First-principles data

At the HSE level, Ba₂SrMgO in No. 123 shows a bulk modulus of 28 GPa.
According to GGA-PBEsol, Cd₂Hg₂SeTe₃ in No. 156 (remark: without LO-TO splitting) has a highest zone-center phonon of 166 cm⁻¹.